Simulation summary

GGA-PBEsol predicts that In (indium metal) in I4/mmm (body-centred tetragonal structure) (remark: in r2SCAN the structure is unstable, or nearly so, even before it's strained) has an a-axis length of 3.222 Å and a lattice parameter c of 4.916 Å. In the lab, it shows a = 3.25, c = 4.95 Å (A6, body-centred tetragonal cell).